{"formula": "HfZrGe2O8", "sg": "C2", "case": "neutral Hf-on-Ge antisite (site 2 of 2), 24-atom cell, from the pure elements", "xc": "r²SCAN", "remark": "doubtful", "formation energy E_f [eV]": -5.38}
{"formula": "zinc-blende beryllium sulphide", "sg": "F-43m", "xc": "r²SCAN", "computed electronic band gap [eV]": 3.59, "experiment": "band gap 5.5 eV"}
{"formula": "rock-salt niobium(IV) carbide", "sg": "Fm-3m", "case": "(001) facet, 6.7 Å film", "xc": "GGA-PBE", "mean NN distance [angstrom]": 2.169, "slab thickness between the outermost nuclei [angstrom]": 4.608, "shortest interatomic distance [angstrom]": 2.090}
{"formula": "Ga6Te2SeS3", "case": "sheet", "xc": "MACE-MPA-0 (machine-learned potential)", "remark": "doubtful: the cell and its end members may not have kept one structure", "mixing energy relative to isostructural Ga2TeS and Ga2SeS sheets [meV atom⁻¹]": -2.967}
{"formula": "tetragonal sodium niobium oxide", "sg": "P4/mbm", "xc": "MACE-MPA-0+D3(BJ) (machine-learned potential)", "C44 [GPa]": 79.32}
{"formula": "Al2GaO6Ti", "sg": "R3", "xc": "GGA-PBE", "total magnetic moment per atom [μ_B/atom]": 0.10}
{"formula": "Ga8NP7", "sg": "Fm-3m", "xc": "MACE-MPA-0 (machine-learned potential)", "V/N [A^3/atom]": 15.9}
{"formula": "antimony(III) iodide", "case": "2D sheet", "xc": "PET-OMat-S (machine-learned potential)", "ΔE_f [eV per atom]": -0.51}
{"formula": "ordered TaAs1.5P0.5", "sg": "Cm", "case": "(010) facet, 8.3 Å film", "xc": "GGA-PBEsol", "vacuum work function [eV]": 4.65}
{"formula": "N2NbTi", "sg": "P3m1", "case": "(11-20) facet, 9.6 Å film", "xc": "r²SCAN", "remark": "doubtful: it includes the strain energy of another functional's geometry", "surface formation energy [J/m^2]": 1.31}
{"formula": "AlGaInN6Sc3", "sg": "Cm", "xc": "PET-OMat-S (machine-learned potential)", "ΔE_f [eV per atom]": -1.12}
{"formula": "C15 CaRh2", "case": "neutral vacant Rh site, 24-atom cell", "xc": "r²SCAN", "average outward relaxation of the first-neighbor shell around the defect [angstrom]": 0.040, "largest displacement magnitude among host-lattice atoms [angstrom]": 0.077}